Simulation summary

Compound & Symmetry & System & Functional & Remark & Substitution energy [eV] \\
\hline
Ca$_{2}$Rh$_{4}$InSb$_{3}$ & C222, No. 21 & Bi$_{\mathrm{Sb}}$ (4-fold site), 1 in 9 & N12 & doubtful: it includes the strain energy of another functional's geometry & 0.84 \\